First-principles data

crystal & symmetry & case & method & result \\
\hline
Ba$_2$V$_3$O$_9$ & No. 4 & (001)-plane biaxial strain: +1%, cell clamped out of plane & PBEsol+DMFT & largest screened d-shell local moment in the paramagnetic phase 0.996 μ_B; largest instantaneous d-shell moment m$_{inst}$ 1.577 μ_B \\
LaPdNiZn & R3m & - & PBEsol+DMFT & largest screened d-shell local moment in the paramagnetic phase 0.067 μ_B; largest instantaneous d-shell moment m$_{inst}$ 0.957 μ_B; effective mass enhancement 1.161 \\
TiTaSi & No. 139 & - & PBEsol+DMFT & largest screened d-shell local moment in the paramagnetic phase 0.093 μ_B; largest instantaneous d-shell moment m$_{inst}$ 1.621 μ_B; effective mass enhancement 1.097 \\
V3Fe5 & R32 & - & PBEsol+DMFT & largest screened d-shell local moment in the paramagnetic phase 0.835 μ_B; largest instantaneous d-shell moment m$_{inst}$ 1.990 μ_B; effective mass enhancement 2.063 \\
CdFeSn & P4/nmm & - & PBEsol+DMFT & largest screened d-shell local moment in the paramagnetic phase 1.893 μ_B; largest instantaneous d-shell moment m$_{inst}$ 2.341 μ_B; effective mass enhancement 4.208 \\
Ta$_2$Nb$_7$ & No. 12 & - & PBEsol+DMFT & largest screened d-shell local moment in the paramagnetic phase 0.159 μ_B; largest instantaneous d-shell moment m$_{inst}$ 1.744 μ_B; effective mass enhancement 1.093 \\
ZrMo2Si6 & C222 & - & PBEsol+DMFT & largest screened d-shell local moment in the paramagnetic phase 0.077 μ_B; largest instantaneous d-shell moment m$_{inst}$ 1.711 μ_B; effective mass enhancement 1.052 \\
1T-titanium ditelluride & - & - & PBEsol+DMFT & largest screened d-shell local moment in the paramagnetic phase 0.110 μ_B; largest instantaneous d-shell moment m$_{inst}$ 1.546 μ_B; effective mass enhancement 1.151 \\
FeTaO4 & I-4m2 & -3.6% biaxial strain in the (001) plane, other dimensions held & PBEsol+DMFT & largest screened d-shell local moment in the paramagnetic phase 4.655 μ_B; largest instantaneous d-shell moment m$_{inst}$ 4.687 μ_B \\
Ru2Si & Fm-3m & at 4 GPa & PBEsol+DMFT & largest screened d-shell local moment in the paramagnetic phase 0.183 μ_B; largest instantaneous d-shell moment m$_{inst}$ 1.503 μ_B; effective mass enhancement 1.260 \\
cobalt monogermanide & No. 62 & - & PBEsol+DMFT & largest screened d-shell local moment in the paramagnetic phase 0.206 μ_B; largest instantaneous d-shell moment m$_{inst}$ 1.377 μ_B; effective mass enhancement 1.429 \\
2H-chromium disulfide & - & - & PBEsol+DMFT & largest screened d-shell local moment in the paramagnetic phase 0.000 μ_B; largest instantaneous d-shell moment m$_{inst}$ 1.887 μ_B \\
RuZn6 & Fm-3m & - & PBEsol+DMFT & largest screened d-shell local moment in the paramagnetic phase 0.076 μ_B; largest instantaneous d-shell moment m$_{inst}$ 1.305 μ_B; effective mass enhancement 1.060 \\
CsCuF5 & Immm & - & PBEsol+DMFT & largest screened d-shell local moment in the paramagnetic phase 0.161 μ_B; largest instantaneous d-shell moment m$_{inst}$ 1.122 μ_B; effective mass enhancement 1.603 \\
W3VC4 & Amm2 & - & PBEsol+DMFT & largest screened d-shell local moment in the paramagnetic phase 0.163 μ_B; largest instantaneous d-shell moment m$_{inst}$ 1.743 μ_B; effective mass enhancement 1.082 \\
Cu$_2$GaBiO$_6$ & No. 146 & - & PBEsol+DMFT & largest screened d-shell local moment in the paramagnetic phase 0.345 μ_B; largest instantaneous d-shell moment m$_{inst}$ 0.951 μ_B; effective mass enhancement 1.492 \\